First-principles data

r2SCAN+rVV10 gives a (100)-oriented surface of MnNb8 [I4/mmm, #139] (4.8-Å-thick slab) an E_surf of 2.72 J m⁻². PBEsol predicts that a (100)-oriented surface of CoIr8 [I4/mmm, #139] (12.1-Å-thick slab) has an E_surf of 3.41 J m⁻². r2SCAN predicts that a (010)-oriented surface of Zn3Mg2SSe4 [Cm, #8] (8.1-Å-thick slab) has an E_surf of 0.48 J m⁻². r2SCAN+rVV10 gives a (11-20)-oriented surface of NiCoMo2Si2 [R3m, #160] (3.9-Å-thick slab) an E_surf of 2.28 J m⁻². HSE06 predicts that a (010)-oriented surface of WVAsP [Pmn2_1, #31] (5.7-Å-thick slab) (remark: doubtful: it includes the strain energy of another functional's geometry) has an E_surf of 2.26 J m⁻². r2SCAN gives the (010) surface of MgHgZnTe3 [Cm] (8.9 Å film) an E_surf of 0.26 J m⁻². r2SCAN+D4+SOC gives a (010)-oriented surface of Rb4CsBr5 [Immm, #71] (10.4-Å-thick slab) (remark: doubtful: it includes the strain energy of another functional's geometry) an E_surf of 0.13 J m⁻². SG4 gives a (100)-oriented surface of HfSc5N4 [C2/m, #12] (13.4-Å-thick slab) (remark: doubtful: it includes the strain energy of another functional's geometry) an E_surf of 1.25 J m⁻². HSE12s+SOC predicts that the (110) surface of Ta4WMo [P4/mmm] (6.8 Å film) (remark: doubtful: it includes the strain energy of another functional's geometry) has an E_surf of 3.02 J m⁻². optPBE-vdW predicts that the (010) surface of Ti2Pd3 [Cmcm] (7.0 Å film) (remark: doubtful: it includes the strain energy of another functional's geometry) has an E_surf of 1.66 J m⁻². HISS gives a (100)-oriented surface of InZnNO [Pca2_1, #29] (14.7-Å-thick slab) (remark: doubtful: it includes the strain energy of another functional's geometry) an E_surf of 1.27 J m⁻². HSE06 predicts that a (0001)-oriented surface of Sn2Pd4Mg [R-3m, #166] (21.7-Å-thick slab) (remark: doubtful: it includes the strain energy of another functional's geometry) has an E_surf of 0.61 J m⁻². MACE-MPA-0 (machine-learned potential) predicts that a (11-20)-oriented surface of VNb2TaN4 [P3m1, #156] (4.3-Å-thick slab) has an E_surf of 2.27 J m⁻². r2SCAN gives the (100) surface of Co2Pt2Ni3 [C2/m] (4.0 Å film) an E_surf of 2.31 J m⁻². r2SCAN gives a (010)-oriented surface of NiScLaS3 [P2_1/m, #11] (3.7-Å-thick slab) an E_surf of 0.78 J m⁻². PBEsol gives a (100)-oriented surface of Ga2Pt2Ca [P4/nmm, #129] (8.2-Å-thick slab) an E_surf of 1.22 J m⁻². SevenNet-l3i5 (machine-learned potential) gives a (11-20)-oriented surface of PdSrF6 [R-3m, #166] (3.6-Å-thick slab) an E_surf of 0.22 J m⁻². HISS gives a (100)-oriented surface of RbCl2 [I4/mmm, #139] (9.0-Å-thick slab) (remark: doubtful: it includes the strain energy of another functional's geometry) an E_surf of 0.24 J m⁻². vdW-DF gives a (010)-oriented surface of YAsSe [Pnma, #62] (7.7-Å-thick slab) (remark: doubtful: it includes the strain energy of another functional's geometry) an E_surf of 0.72 J m⁻². HSE06 gives a (010)-oriented surface of WTi5Ge2Si2 [Cmmm, #65] (4.4-Å-thick slab) (remark: doubtful: it includes the strain energy of another functional's geometry) an E_surf of 1.30 J m⁻². PET-OMAD-S (machine-learned potential) predicts that a (100)-oriented surface of GaInCu2Se2Te2 [C2, #5] (14.7-Å-thick slab) has an E_surf of 0.55 J m⁻². rev-vdW-DF2 predicts that the (110) surface of LaPt [Fm-3m] (16.8 Å film) has an E_surf of 1.20 J m⁻². vdW-DF2 predicts that the (100) surface of SrTaIr [P4/nmm] (11.3 Å film) (remark: doubtful: it includes the strain energy of another functional's geometry) has an E_surf of 1.29 J m⁻². PBEsol gives a (11-20)-oriented surface of GaAuSc [P6_3/mmc, #194] (4.4-Å-thick slab) an E_surf of 1.49 J m⁻².